According to DFT-r2SCAN, MgCdZn₂Te₄ [No. 82] (temperature: 300) has a lattice thermal conductivity along the most conductive direction at room temperature (BTE, r2SCAN) of 7.23 W/(m·K), a Tr(κ_L)/3 of the isotopically pure material at room temperature (BTE, r2SCAN functional) of 7.27 W/(m·K), a fractional four-phonon contribution to the inverse lifetime of heat-carrying phonons at room temperature from Boltzmann transport theory at the r2SCAN level of 18.0 %, a phonon MFP at 50% of cumulative κ_L at room temperature from the Boltzmann transport equation with r2SCAN of 202.5 nm, a BTE-calculated LTC along the a axis at room temperature using r2SCAN of 7.23 W/(m·K) and a lattice contribution to the thermal conductivity along b at room temperature (Boltzmann transport, r2SCAN meta-GGA) of 7.23 W/(m·K). According to DFT-r2SCAN, DyAlCO [P63mc] (remark: 4f moments left out) has a net magnetic moment μ of 0.00 μB/atom. According to Boltzmann equation in r2SCAN, with Cd's mass set to 200.6, ordered Mg₀.₂₅Cd₀.₇₅S [No. 215] (temperature: 300, mass of: Cd, mass: 200.6) has a directionally averaged κ_L at room temperature from the r2SCAN phonon BTE with one element's mass altered of 6.96 W/(m·K), a lattice thermal conductivity along the most conductive direction at room temperature (BTE, r2SCAN, atomic mass of one element changed) of 6.96 W/(m·K), a κ_lat along the lowest-conductivity axis (T = 300 K, BTE, r²SCAN, mass of one atomic species changed) of 6.96 W/(m·K), a κ_L,max/κ_L,min at room temperature (r²SCAN, BTE, mass of one element modified) of 1.00, a κ_lat (avg., isotopically pure, 300 K, r2SCAN-BTE, mass of one element modified) of 7.31 W/(m·K) and a r²SCAN BTE mode-averaged phonon linewidth normalized by frequency at room temperature with mass substitution on one element of 1.11 %. At the DFT-r2SCAN level, NaGaS₂ [No. 122] shows a mean atomic volume of 22.8 A^3/atom. According to DFT-r2SCAN, Cd2SnGeP4 [I-4] has a formation energy per atom of -0.17 eV atom⁻¹. At the DFT-r2SCAN level, Ba₃CrSe₅ [No. 193] shows a formation energy per atom of -1.78 eV atom⁻¹. At the DFT-r2SCAN level, the (112̄0) surface plane of LaPd₂In [No. 194] shows an electron work function of 3.47 eV. According to DFT-r2SCAN, Ti₃V₂Mn₃ [No. 71] has a net magnetic moment μ of 0.00 μB/atom. At the r2SCAN+rVV10 level, SrSn₃S₄ [No. 221] shows a mean atomic volume of 25.0 A^3/atom. At the r2SCAN, harmonic level, Ca₂HgZnS₄ [No. 121] (element: Zn) shows a one-dimensional root-mean-square displacement of zinc at 298 K from r2SCAN of 0.137 Å. At the r2SCAN+rVV10 level, Ho₄GaSe₃ [No. 139] shows a crystal density of 8.55 g cm⁻³, an energy above the convex hull of competing phases of -7 meV/atom and a total density of states (TDOS) at E_F of 0.22 per eV per atom. According to a thermal average over PBEsol's bands (fitted to HSE06's, with spin-orbit coupling), Cd₂SiS₄ [No. 82] (carriers: both) has a HSE06 hole conductivity mass m*_cond of 1.098 m₀.